rutile TiO₂ codoped with 4 Zn_Ti and 8 Ta_Ti per 12 f.u., zero-stress geometry in P42/mnm, lowest-energy atomic arrangement found, directions of the perfect rutile cell, taking a ≤ b / LDA (remark: the same calculation in r2SCAN+rVV10 missed its lab check; undoped rutile TiO2 comes out much too soft) / soft-mode wavenumber along a 161 cm⁻¹ / frequency of the b-polarised soft phonon 161 cm⁻¹ / soft-mode frequency ωs in the c direction 214 cm⁻¹ / soft-mode share of the a-axis lattice permittivity 0.18 / b-axis soft-mode contribution normalized to the b-axis ionic dielectric constant 0.18 / fractional soft-mode contribution to ε_ion along c 0.11
rutile TiO2 with 1 Nd for Ti and 1 Ta for Ti in 16 formula units, lowest arrangement found, stress-free, space group Cm, the ideal rutile cell's axes a ≤ b / r2SCAN+rVV10 (remark: this method missed its lab check; the rutile cell is partly reconstructed; the rutile cell can't hold a distortion that may lower it; the cell is polar, so this may be a frozen ferroelectric's response; undoped rutile TiO2 comes out much too soft) / soft-mode wavenumber along a 80 cm⁻¹ / frequency of the b-polarised soft phonon 80 cm⁻¹ / soft-mode frequency ωs in the c direction 64 cm⁻¹ / soft-mode share of the a-axis lattice permittivity 0.39 / b-axis soft-mode contribution normalized to the b-axis ionic dielectric constant 0.39 / fractional soft-mode contribution to ε_ion along c 0.22
Na-substituted perovskite KTaO₃ (2 Na on K sites per 8 formula units), one quasi-random supercell, stress: none, space group: P4/mmm, pseudocubic axes: a ≤ b ≤ c / PBEsol (remark: the same calculation in r2SCAN+rVV10 missed its lab check; the soft mode is very sensitive to the pseudopotentials) / soft-mode wavenumber along a 63 cm⁻¹ / frequency of the b-polarised soft phonon 63 cm⁻¹ / soft-mode frequency ωs in the c direction 54 cm⁻¹ / soft-mode share of the a-axis lattice permittivity 0.92 / b-axis soft-mode contribution normalized to the b-axis ionic dielectric constant 0.92 / fractional soft-mode contribution to ε_ion along c 0.90
coherent, periodic (110) multilayer of perovskite-phase CaTiO₃ and CaHfO₃, 1/1 periodicity in cation planes, stress-free P21/c structure, pseudocubic frame with a ≤ b / LDA (remark: the same calculation in r2SCAN+rVV10 missed its lab check) / soft-mode wavenumber along a 207 cm⁻¹ / frequency of the b-polarised soft phonon 139 cm⁻¹ / soft-mode frequency ωs in the c direction 168 cm⁻¹ / soft-mode share of the a-axis lattice permittivity 0.33 / b-axis soft-mode contribution normalized to the b-axis ionic dielectric constant 0.11 / fractional soft-mode contribution to ε_ion along c 0.20
layered Ruddlesden-Popper perovskite Sr₅Sn₄O₁₃, Cmc21, zero stress, ideal RP cell axes, a ≤ b / r2SCAN+rVV10 (remark: this method missed its lab check) / soft-mode wavenumber along a 143 cm⁻¹ / frequency of the b-polarised soft phonon 143 cm⁻¹ / soft-mode frequency ωs in the c direction 154 cm⁻¹ / soft-mode share of the a-axis lattice permittivity 0.17 / b-axis soft-mode contribution normalized to the b-axis ionic dielectric constant 0.17 / fractional soft-mode contribution to ε_ion along c 0.22
perovskite BaZrO₃ with 1 Zn and 2 Ta both substituting for Zr per 8 formula units, stress-free P4/m structure, most stable ordering found, pseudocubic frame with a ≤ b ≤ c / PBEsol (remark: the same calculation in r2SCAN+rVV10 missed its lab check) / soft-mode wavenumber along a 108 cm⁻¹ / frequency of the b-polarised soft phonon 70 cm⁻¹ / soft-mode frequency ωs in the c direction 70 cm⁻¹ / soft-mode share of the a-axis lattice permittivity 0.31 / b-axis soft-mode contribution normalized to the b-axis ionic dielectric constant 0.22 / fractional soft-mode contribution to ε_ion along c 0.22
Si-substituted perovskite SrZrO₃ (1 Si on Zr sites per 8 formula units), space group R3̄, zero stress, pseudocubic axes with a ≤ b ≤ c / PBEsol (remark: the same calculation in r2SCAN+rVV10 missed its lab check) / soft-mode wavenumber along a 57 cm⁻¹ / frequency of the b-polarised soft phonon 57 cm⁻¹ / soft-mode frequency ωs in the c direction 57 cm⁻¹ / soft-mode share of the a-axis lattice permittivity 0.10 / b-axis soft-mode contribution normalized to the b-axis ionic dielectric constant 0.10 / fractional soft-mode contribution to ε_ion along c 0.10
rutile TiO2 with 2 In for Ti and 1 Mo for Ti in 16 formula units, lowest arrangement found, stress-free, space group P1, the ideal rutile cell's axes a ≤ b / PBEsol (remark: the same calculation in r2SCAN+rVV10 missed its lab check; the rutile cell can't hold a distortion that may lower it; undoped rutile TiO2 comes out much too soft) / soft-mode wavenumber along a 81 cm⁻¹ / frequency of the b-polarised soft phonon 125 cm⁻¹ / soft-mode frequency ωs in the c direction 64 cm⁻¹ / soft-mode share of the a-axis lattice permittivity 0.14 / b-axis soft-mode contribution normalized to the b-axis ionic dielectric constant 0.18 / fractional soft-mode contribution to ε_ion along c 0.18
Ruddlesden-Popper Ca4Zr3O10, (001) film at +2% biaxial strain, space group Pc, the ideal Ruddlesden-Popper cell's axes a ≤ b / LDA (remark: the same calculation in r2SCAN+rVV10 missed its lab check; the Ruddlesden-Popper cell can't hold tilts that may lower it; r2SCAN+rVV10 missed a lab check of how strain shifts anatase's soft mode) / soft-mode wavenumber along a 181 cm⁻¹ / frequency of the b-polarised soft phonon 181 cm⁻¹ / soft-mode frequency ωs in the c direction 73 cm⁻¹ / soft-mode share of the a-axis lattice permittivity 0.09 / b-axis soft-mode contribution normalized to the b-axis ionic dielectric constant 0.09 / fractional soft-mode contribution to ε_ion along c 0.17
Hf-substituted perovskite SrZrO₃ (6 Hf on Zr sites per 8 formula units), one quasi-random supercell, stress: none, space group: P21/m, pseudocubic axes: a ≤ b ≤ c / LDA (remark: the same calculation in r2SCAN+rVV10 missed its lab check) / soft-mode wavenumber along a 136 cm⁻¹ / frequency of the b-polarised soft phonon 194 cm⁻¹ / soft-mode frequency ωs in the c direction 194 cm⁻¹ / soft-mode share of the a-axis lattice permittivity 0.19 / b-axis soft-mode contribution normalized to the b-axis ionic dielectric constant 0.15 / fractional soft-mode contribution to ε_ion along c 0.22
rock-salt CaO with 8 Zn for Ca in 16 formula units, one quasi-random cell, stress-free, space group P1, pseudocubic axes a ≤ b ≤ c / r2SCAN+rVV10 (remark: this method missed its lab check) / soft-mode wavenumber along a 35 cm⁻¹ / frequency of the b-polarised soft phonon 35 cm⁻¹ / soft-mode frequency ωs in the c direction 280 cm⁻¹ / soft-mode share of the a-axis lattice permittivity 0.55 / b-axis soft-mode contribution normalized to the b-axis ionic dielectric constant 0.11 / fractional soft-mode contribution to ε_ion along c 0.13
anatase TiO2 with 2 Nd for Ti and 1 O vacancy in 8 formula units, lowest arrangement found, stress-free, space group P1, the ideal anatase cell's axes a ≤ b / LDA (remark: the same calculation in r2SCAN+rVV10 missed its lab check; the anatase cell is probably only metastable; the anatase cell is partly reconstructed) / soft-mode wavenumber along a 223 cm⁻¹ / soft-mode share of the a-axis lattice permittivity 0.11
Ce-substituted perovskite CaTiO₃ (1 Ce on Ti sites per 8 formula units), no residual stress, S.G. P1, a ≤ b ≤ c in the pseudocubic frame / LDA (remark: the same calculation in r2SCAN+rVV10 missed its lab check; the cell is polar, so this may be a frozen ferroelectric's response) / soft-mode wavenumber along a 118 cm⁻¹ / frequency of the b-polarised soft phonon 109 cm⁻¹ / soft-mode frequency ωs in the c direction 118 cm⁻¹ / soft-mode share of the a-axis lattice permittivity 0.11 / b-axis soft-mode contribution normalized to the b-axis ionic dielectric constant 0.19 / fractional soft-mode contribution to ε_ion along c 0.18
rock-salt CaO supercell with 2 of its 16 Ca atoms replaced by Ba, one quasi-random cell, stress-free, space group Fmmm, pseudocubic axes a ≤ b ≤ c / LDA (remark: the same calculation in r2SCAN+rVV10 missed its lab check) / soft-mode wavenumber along a 91 cm⁻¹ / frequency of the b-polarised soft phonon 91 cm⁻¹ / soft-mode frequency ωs in the c direction 109 cm⁻¹ / soft-mode share of the a-axis lattice permittivity 0.18 / b-axis soft-mode contribution normalized to the b-axis ionic dielectric constant 0.18 / fractional soft-mode contribution to ε_ion along c 0.43
indium- and chlorine-doped TiO₂ anatase (1 In in place of titanium and 1 Cl in place of oxygen in 16 formula units), lowest-energy configuration found, zero stress, space group Pm, axes of the ideal anatase cell with a ≤ b / PBEsol (remark: the same calculation in r2SCAN+rVV10 missed its lab check; the cell is polar, so this may be a frozen ferroelectric's response) / soft-mode wavenumber along a 249 cm⁻¹ / frequency of the b-polarised soft phonon 47 cm⁻¹ / soft-mode frequency ωs in the c direction 302 cm⁻¹ / soft-mode share of the a-axis lattice permittivity 0.24 / b-axis soft-mode contribution normalized to the b-axis ionic dielectric constant 0.26 / fractional soft-mode contribution to ε_ion along c 0.28
CaTiO₃ perovskite with 2 Nd on Ca sites and 1 calcium vacancy per 8 f.u., most stable configuration found, relaxed to zero stress, Pmm2, apc ≤ bpc ≤ cpc / PBEsol (remark: the same calculation in r2SCAN+rVV10 missed its lab check; the perovskite cell's tilts and polarity may come from its cation order; the cell is polar, so this may be a frozen ferroelectric's response) / soft-mode wavenumber along a 45 cm⁻¹ / frequency of the b-polarised soft phonon 113 cm⁻¹ / soft-mode frequency ωs in the c direction 90 cm⁻¹ / soft-mode share of the a-axis lattice permittivity 0.60 / b-axis soft-mode contribution normalized to the b-axis ionic dielectric constant 0.26 / fractional soft-mode contribution to ε_ion along c 0.34
TiO₂/ZrO₂ superlattice (anatase structure, (100) orientation), 3/1 superlattice, fully relaxed, space group P21/m, axes of the ideal anatase cell / LDA (remark: the same calculation in r2SCAN+rVV10 missed its lab check) / soft-mode wavenumber along a 119 cm⁻¹ / frequency of the b-polarised soft phonon 49 cm⁻¹ / soft-mode frequency ωs in the c direction 293 cm⁻¹ / soft-mode share of the a-axis lattice permittivity 0.63 / b-axis soft-mode contribution normalized to the b-axis ionic dielectric constant 0.10 / fractional soft-mode contribution to ε_ion along c 0.49
perovskite SrZrO3 with 4 Sn for Zr in 8 formula units, one quasi-random cell, stress-free, space group P-1, pseudocubic axes a ≤ b ≤ c / PBEsol (remark: the same calculation in r2SCAN+rVV10 missed its lab check) / soft-mode wavenumber along a 118 cm⁻¹ / frequency of the b-polarised soft phonon 141 cm⁻¹ / soft-mode frequency ωs in the c direction 141 cm⁻¹ / soft-mode share of the a-axis lattice permittivity 0.13 / b-axis soft-mode contribution normalized to the b-axis ionic dielectric constant 0.12 / fractional soft-mode contribution to ε_ion along c 0.11
perovskite CaTiO₃ with 1 Ca replaced by Na and 1 Ti by Nb in a supercell of 8 formula units, one special quasirandom structure, stress-free, space group P1, pseudo-cubic axes ordered a ≤ b ≤ c / PBEsol (remark: the same calculation in r2SCAN+rVV10 missed its lab check; the perovskite cell's tilts and polarity may come from its cation order; the cell is polar, so this may be a frozen ferroelectric's response) / soft-mode wavenumber along a 67 cm⁻¹ / frequency of the b-polarised soft phonon 59 cm⁻¹ / soft-mode frequency ωs in the c direction 101 cm⁻¹ / soft-mode share of the a-axis lattice permittivity 0.13 / b-axis soft-mode contribution normalized to the b-axis ionic dielectric constant 0.74 / fractional soft-mode contribution to ε_ion along c 0.10
rock-salt MgO with 1 Cd for Mg in 16 formula units, stress-free, space group Im-3m, pseudocubic axes a ≤ b ≤ c / r2SCAN+rVV10 (remark: this method missed its lab check) / soft-mode wavenumber along a 343 cm⁻¹ / frequency of the b-polarised soft phonon 343 cm⁻¹ / soft-mode frequency ωs in the c direction 343 cm⁻¹ / soft-mode share of the a-axis lattice permittivity 0.34 / b-axis soft-mode contribution normalized to the b-axis ionic dielectric constant 0.34 / fractional soft-mode contribution to ε_ion along c 0.34
TiO₂/GeO₂ superlattice (anatase structure, (100) orientation), 2 and 1 cation planes in turn, stress-free, space group Imma, the ideal anatase cell's axes / PBEsol (remark: the same calculation in r2SCAN+rVV10 missed its lab check) / soft-mode wavenumber along a 180 cm⁻¹ / frequency of the b-polarised soft phonon 273 cm⁻¹ / soft-mode frequency ωs in the c direction 144 cm⁻¹ / soft-mode share of the a-axis lattice permittivity 0.26 / b-axis soft-mode contribution normalized to the b-axis ionic dielectric constant 0.67 / fractional soft-mode contribution to ε_ion along c 0.14
a (110) superlattice of perovskite CaTiO3 and CaZrO3, 1 and 1 cation planes in turn, stress-free, space group P21/c, pseudocubic axes a ≤ b / LDA (remark: the same calculation in r2SCAN+rVV10 missed its lab check) / soft-mode wavenumber along a 205 cm⁻¹ / frequency of the b-polarised soft phonon 205 cm⁻¹ / soft-mode frequency ωs in the c direction 129 cm⁻¹ / soft-mode share of the a-axis lattice permittivity 0.11 / b-axis soft-mode contribution normalized to the b-axis ionic dielectric constant 0.40 / fractional soft-mode contribution to ε_ion along c 0.19
TiO₂ (rutile, 16 f.u.) with B-for-Ti substitution (×3) and interstitial B (×1), minimum-energy configuration among those examined, no residual stress, sp. gr. P1, rutile parent-cell axes (a ≤ b) / r2SCAN+rVV10 (remark: this method missed its lab check; the rutile cell can't hold a distortion that may lower it; the cell is polar, so this may be a frozen ferroelectric's response; undoped rutile TiO2 comes out much too soft) / soft-mode wavenumber along a 69 cm⁻¹ / frequency of the b-polarised soft phonon 69 cm⁻¹ / soft-mode frequency ωs in the c direction 187 cm⁻¹ / soft-mode share of the a-axis lattice permittivity 0.37 / b-axis soft-mode contribution normalized to the b-axis ionic dielectric constant 0.40 / fractional soft-mode contribution to ε_ion along c 0.07
perovskite SrTiO₃ with 1 Sr replaced by Na and 1 Ti by Ta in a supercell of 8 formula units, stress-free SQS, one configuration, sp. gr. Cm, pseudocubic c ≥ b ≥ a / r2SCAN+rVV10 (remark: this method missed its lab check; the cell is polar, so this may be a frozen ferroelectric's response; omits the quantum motion that keeps real SrTiO3 non-polar) / soft-mode wavenumber along a 134 cm⁻¹ / frequency of the b-polarised soft phonon 106 cm⁻¹ / soft-mode frequency ωs in the c direction 106 cm⁻¹ / soft-mode share of the a-axis lattice permittivity 0.10 / b-axis soft-mode contribution normalized to the b-axis ionic dielectric constant 0.14 / fractional soft-mode contribution to ε_ion along c 0.14
rutile-structured TiO₂ with 1 erbium substituted for titanium and 1 interstitially incorporated hydrogen per 16 formula units, minimum-energy configuration among those examined, no residual stress, sp. gr. P1, rutile parent-cell axes (a ≤ b) / PBEsol (remark: the same calculation in r2SCAN+rVV10 missed its lab check; the rutile cell can't hold a distortion that may lower it; the cell is polar, so this may be a frozen ferroelectric's response; undoped rutile TiO2 comes out much too soft) / soft-mode wavenumber along a 39 cm⁻¹ / frequency of the b-polarised soft phonon 48 cm⁻¹ / soft-mode frequency ωs in the c direction 63 cm⁻¹ / soft-mode share of the a-axis lattice permittivity 0.16 / b-axis soft-mode contribution normalized to the b-axis ionic dielectric constant 0.37 / fractional soft-mode contribution to ε_ion along c 0.30